Computed values

Crystal, System, Theory, Remark, Zinc-67 quadrupolar coupling C_Q [MHz], Electric field gradient asymmetry parameter
amorphous InGaZnO4 with a low mass density of 5.24 g cm⁻³, "Zn atom (bonded to 5 O; 3.82 Å from the defect) at an O vacancy holding one H (charge -1; as H on metal; the missing O was bonded to 2 In and 1 Ga; nearest metals In at 1.6 Å, In at 2.0 Å, In at 2.9 Å, In at 3.5 Å and Ga at 3.5 Å)", r2SCAN meta-GGA, "such values missed their lab check; a learned potential made the glass; metals trap two of the electrons, and in HSE06 such forms are almost never as stable as charge +1", 8.6, 0.22